Simulation summary

Compound; Theory; Remark; Enthalpy of reaction at 298 K [kJ mol⁻¹]; Molar reaction entropy Δ_rS_m at 298 K and 1 bar [J/(mol K)]
the gas-phase reaction Hf(tBu)4 → HfH(tBu)3 + Me2C=CH2; PBE0-D3(BJ); not checked against measurements; 103.2; 210